crystal; space group; case; theory; remark; result; lab value
pyrite-type GeO2; -; (001) surface plane, t_film = 7.1 Å; PBEsol+D3; doubtful: it includes the strain energy of another functional's geometry; surface energy per unit area 1.8 J/m^2; -
ordered Si0.5Ge0.5; Pmma, orthorhombic; neutral native Si interstitial (Si_i), Si-rich limit, 32-atom supercell; vdW-DF-cx; doubtful: it includes the strain energy of another functional's geometry; energy of formation 3.6 eV; -
BTa; -; film with its surfaces parallel to the (110) planes, around 11 Å in thickness; DFT-LDA; -; workfunction 4.6 eV; -
Ge2Ta; -; film with its surfaces parallel to the (0001) planes, around 9 Å in thickness; DFT (PBEsol); -; "lattice parameter a 4.942 Å; unit-cell edge length b 8.559 Å; nearest-neighbor distance averaged over all atoms 2.614 Å; geometric thickness (center to center of the outermost atoms) 7.093 Å"; -
Te2Zr; P-3m1, trigonal; I substitutional on Te (I_Te), 12.5% I-doped, under +1% (0001) epitaxial strain; DFT-LDA; -; average DOS within approximately ±0.4 eV of the Fermi level 0.400 states/eV per atom; -
Rh; -; (110) surface plane, t_film = 8.0 Å; DFT (PBEsol); -; surface energy per unit area 2.8 J/m^2; -
zinc-blende CdSe; -; (110) surface plane, t_film = 6.6 Å; PET-OMat-S+D3(BJ) (machine-learned potential); -; surface energy per unit area 0.5 J/m^2; -
α-SeSn; Pnma, orthorhombic; freestanding sheet, 4-layer stack; DFT-LDA; -; calculated minimum direct band gap 0.826 eV; bulk SeSn (Pnma): smallest direct gap = 1.3 eV (bulk)